Computed values

| Formula | Symmetry | Functional | Lowest optical phonon at the zone centre (negative if imaginary) [cm⁻¹] |
|---|---|---|---|
| BePb3S4 | P-43m | PET-MAD-S 1.6 (machine-learned potential) | 35.32 |